Compound & Case & Theory & Bader charge of the V atom in charge state +2 [e] & Bader charge of the V atom in charge state +1 [e] & Bader charge of the V atom in charge state 0 [e] & Bader charge of the V atom in charge state -1 [e] \\
\hline
bixbyite yttrium sesquioxide & vanadium on the yttrium site, 24d site, 6-fold O coordination, mean distance 2.28 Å & r²SCAN & 2.32 & 2.16 & 1.92 & 1.51 \\